Simulation summary

tetragonal Mg6GeSb (P4/nmm, tetragonal) / vdW-DF-cx / ρ_calc 2.95 g/cm3 / energy relative to competing phases 35 meV/atom / N(EF) 0.21 per eV per atom
MgAlB4 (Cmmm) / r2SCAN / ρ_calc 2.82 g/cm3 / energy relative to competing phases 53 meV/atom / cohesion energy 5.13 eV per atom / N(EF) 0.08 per eV per atom
trigonal Te7S2 (P-3m1, trigonal) / r2SCAN+rVV10 / ρ_calc 5.85 g/cm3 / energy relative to competing phases 94 meV/atom / cohesion energy 2.54 eV per atom / N(EF) 0.05 per eV per atom
rhombohedral MgBi2 (R-3m, rhombohedral) / r2SCAN+rVV10 / ρ_calc 7.95 g/cm3 / energy relative to competing phases 101 meV/atom / cohesion energy 2.36 eV per atom / N(EF) 0.11 per eV per atom
monoclinic SnGeSi4 (P2/m, monoclinic) / r2SCAN / ρ_calc 3.65 g/cm3 / energy relative to competing phases 53 meV/atom / cohesion energy 4.25 eV per atom
rhombohedral TlAgBi2SnSe2S3 (R3m, rhombohedral) / r2SCAN+rVV10 / ρ_calc 7.20 g/cm3 / energy relative to competing phases 30 meV/atom / cohesion energy 3.29 eV per atom
tetragonal ScTiPd3 (I4mm, tetragonal) / r2SCAN / ρ_calc 8.42 g/cm3 / energy relative to competing phases 21 meV/atom / cohesion energy 4.95 eV per atom / N(EF) 0.48 per eV per atom
TiNbO4 (P21) / r2SCAN+U / ρ_calc 5.40 g/cm3
WRu7 (P-6m2) / r2SCAN / ρ_calc 13.43 g/cm3 / energy relative to competing phases -5 meV/atom / cohesion energy 6.54 eV per atom / N(EF) 0.76 per eV per atom
cubic Ba4ScNb3O12 (Im-3m, cubic) / r2SCAN / ρ_calc 6.37 g/cm3 / energy relative to competing phases 12 meV/atom / cohesion energy 6.54 eV per atom / N(EF) 0.27 per eV per atom
K2BaMo2O8 (R3m) / r2SCAN+rVV10 / ρ_calc 4.15 g/cm3 / energy relative to competing phases 8 meV/atom / cohesion energy 5.52 eV per atom
triclinic ordered W0.5Mo0.5O3 (P-1, triclinic) / r2SCAN+U / ρ_calc 5.84 g/cm3 / energy relative to competing phases 7 meV/atom
tetragonal HfAu4 (I4/m, tetragonal) / PBEsol / ρ_calc 18.45 g/cm3 / N(EF) 0.23 per eV per atom
tetragonal ordered Mg0.5Zn2.5As2 (I4_1cd, tetragonal) / r2SCAN+rVV10 / ρ_calc 5.25 g/cm3 / energy relative to competing phases 21 meV/atom / cohesion energy 2.54 eV per atom
TlCuS (P4/nmm) / r2SCAN / ρ_calc 7.79 g/cm3 / energy relative to competing phases 22 meV/atom / cohesion energy 3.31 eV per atom
beta-Ga2O3 (C2/m, monoclinic) / r2SCAN / ρ_calc 5.93 g/cm3 / energy relative to competing phases -335 meV/atom / cohesion energy 4.93 eV per atom; vs lab value: density 5.88 g/cm³ (beta), cohesive energy 4.94 eV per atom (heats of formation)
rhombohedral LiCuMo2N4 (R3m, rhombohedral) / r2SCAN+rVV10 / ρ_calc 6.73 g/cm3 / energy relative to competing phases 200 meV/atom / cohesion energy 5.06 eV per atom / N(EF) 0.45 per eV per atom
tetragonal Sr2CuTaO6 (I4/m, tetragonal) / r2SCAN+U / ρ_calc 6.86 g/cm3 / N(EF) 0.06 per eV per atom
tetragonal LiAgCuAlSe4 (I-4, tetragonal) / r2SCAN+rVV10 / ρ_calc 4.79 g/cm3 / energy relative to competing phases 126 meV/atom / cohesion energy 3.51 eV per atom / N(EF) 0.74 per eV per atom
tetragonal MgSb2 (P4_32_12, tetragonal) / r2SCAN+rVV10 / ρ_calc 4.93 g/cm3 / cohesion energy 2.64 eV per atom
monoclinic Cd2GaF7 (C2/m, monoclinic) / r2SCAN / ρ_calc 5.70 g/cm3 / energy relative to competing phases 80 meV/atom / cohesion energy 3.69 eV per atom
monoclinic Gd2Po4O11 (C2/c, monoclinic) / r2SCAN / ρ_calc 8.99 g/cm3 / cohesion energy 4.68 eV per atom
MoCr2C (Cmcm) / r2SCAN / ρ_calc 8.41 g/cm3 / energy relative to competing phases 161 meV/atom / cohesion energy 4.96 eV per atom / N(EF) 0.67 per eV per atom
NdB2C (P42/mbc) / r2SCAN / ρ_calc 6.25 g/cm3 / energy relative to competing phases 52 meV/atom / N(EF) 0.18 per eV per atom
orthorhombic CuB3SeS3 (Immm, orthorhombic) / r2SCAN / ρ_calc 3.82 g/cm3 / energy relative to competing phases 80 meV/atom / cohesion energy 4.56 eV per atom
hexagonal Ni2MnS3 (P6_3/mmc, hexagonal) / r2SCAN / ρ_calc 4.98 g/cm3 / energy relative to competing phases 12 meV/atom / cohesion energy 4.25 eV per atom
orthorhombic LaNiGa2 (Cmmm, orthorhombic) / r2SCAN / ρ_calc 7.09 g/cm3 / energy relative to competing phases -7 meV/atom / cohesion energy 4.24 eV per atom / N(EF) 0.64 per eV per atom
monoclinic SrHf3S6 (C2/m, monoclinic) / r2SCAN+rVV10 / ρ_calc 5.71 g/cm3 / energy relative to competing phases 6 meV/atom / cohesion energy 6.00 eV per atom / N(EF) 0.33 per eV per atom
monoclinic Ac3Os (C2/m, monoclinic) / r2SCAN / ρ_calc 8.68 g/cm3 / energy relative to competing phases -5 meV/atom / cohesion energy 4.75 eV per atom / N(EF) 0.97 per eV per atom
trigonal LuBiAlTe3 (P-3m1, trigonal) / r2SCAN+D4 / ρ_calc 6.41 g/cm3 / energy relative to competing phases 57 meV/atom
tetragonal Hf2Nb5Tc (P4/mmm, tetragonal) / r2SCAN / ρ_calc 10.41 g/cm3 / cohesion energy 6.51 eV per atom / N(EF) 1.158 per eV per atom
La2HfTiO7 (Ima2) / r2SCAN / ρ_calc 6.84 g/cm3 / energy relative to competing phases 32 meV/atom / cohesion energy 7.24 eV per atom